Calculations on the ordered Ta₀.₅Nb₀.₅N (112̄0) surface in P6̄m2 (slab thickness = 5.9 Å) with r2SCAN+SOC yield a work function of 3.91 eV.
Calculations on a (001)-oriented film of Al₂Cu₃ (thickness ≈ 10 Å, indexed as {103} in the underlying tetragonal cell, Sn substituted for the outermost Al) with r²SCAN yield a work function of 4.48 eV.
Calculations on the Al₂CoNi (110) surface in P4/mmm (slab thickness = 5.9 Å) with LDA yield a work function of 5.02 eV.
Calculations on the hcp cadmium metal (0001) surface (slab thickness = 13.2 Å) with GGA-PBE yield a work function of 3.78 eV. Experiment gives Cd (hcp, P63/mmc) a work function of 4.08 eV.
Calculations on the BeFeNi₂ (110) surface in P4/mmm (slab thickness = 7.2 Å) with GGA-PBE yield a work function of 4.76 eV.
Calculations on a (101̄1)-oriented film of Mg (magnesium metal) (film thickness ~11 Å) with GGA-PBE yield a work function of 3.61 eV.
Calculations on the LaNi₂Si (112̄0) surface in R3̄m (slab thickness = 8.0 Å) with rVV10 yield a work function of 3.94 eV.
With r²SCAN, we obtain for the ordered Cs₀.₂K₀.₈ (010) surface in C2/m (slab thickness = 11.0 Å) a work function of 2.28 eV.
With LDA, we obtain for a (110)-oriented film of FeNi (approximately 9 Å thick, {100} in cubic notation, with copper replacing the outermost iron) a work function of 4.76 eV.
Calculations on a two-dimensional crystal of Mo₂ReS₈W in Pm (1 layer thick) with LDA yield a work function of 4.29 eV.
Calculations on a (001)-oriented film of Ba₂IrO₄ (thickness: approx. 13 Å, indexing: ordered cell, substitution: Pb for outermost Ba) with revPBE yield a work function of 3.29 eV.
Calculations on the (10-10) surface of WC in P63/mmc (5.1 Å film) with GGA-PBEsol yield a work function of 4.65 eV. When WC (P-6m2) is measured, the work function is 3.6 eV (Richardson value, A = 2.7 A/cm2K2, thermionic emission).
Calculations on the (010) surface of Mg2Bi in Amm2 (7.1 Å film) with r²SCAN yield a work function of 3.89 eV.
Calculations on the NbRu₂Ti (110) surface in P4/mmm (slab thickness = 6.5 Å) with GGA-PBEsol yield a work function of 4.62 eV.
Calculations on the (11-20) surface of TaWN2 in P-6m2 (5.8 Å film) with r²SCAN yield a work function of 4.61 eV.
With GGA-PBEsol, we obtain for the Ge₂NiPt (100) surface in Pmn2₁ (slab thickness = 3.6 Å) a work function of 4.96 eV.